formula & system & method & remark & principal ⁷³Ge hyperfine value (smallest in size) [MHz] & principal ⁷³Ge hyperfine value (middle in size) [MHz] & principal ⁷³Ge hyperfine value (largest in size) [MHz] \\
\hline
alpha-germanium & S-vacancy complex (VGe–SGe), at the measured lattice, charge -1, spin 1/2, about Cs symmetry, nucleus: Ge with 4 Ge at 2.45 to 2.51 Å, 4.44 Å from the atom with the most spin, mean of 2 alike & DFT-HSE06 & probably depends on the cell's size; sensitive to the k-mesh; the isotropic part lacks core polarization & -6.66 & -6.70 & -9.16 \\